AgSiTe₂ (Pc, No. 7) / r²SCAN+rVV10 / energy of formation: -0.08 eV/atom
Ba₂FeN₃Sr (C2/m, No. 12) / r²SCAN / largest atomic moment: 3.17 μB / magnetisation: 0.00 T / lead of parallel spins over the best other order: -350 meV per magnetic atom
Ge₃MgMn₄ (P6₃/mmc, No. 194) / r²SCAN / net moment: 0.91 μB/atom
CrVOI2 (P42/mmc) / r²SCAN / shear modulus: 13 GPa / Young's modulus: 34 GPa
BaGeO₂ (R3̄m, No. 166) / r²SCAN / density: 4.69 g/cm³ / energy above competing phases: 301 meV/atom / cohesive energy: 4.98 eV/atom
(202̄1)-oriented GaMn₃V₂ surface (P3̄m1, No. 164) / r²SCAN / work function: 3.73 eV
Sb₂Se₃ (P31m, No. 157) / optB86b-vdW / density: 4.89 g/cm³ / energy above competing phases: 113 meV/atom; vs lab value: Sb2Se3 (orthorhombic, Pnma): density = 5.84 g/cm³
MgO / r²SCAN / density: 3.60 g/cm³ / energy above competing phases: -1570 meV/atom / cohesive energy: 5.25 eV/atom; vs lab value: density = 3.6 g/cm³ (periclase, cubic), cohesive energy = 242 kcal/mol (heat of vaporization)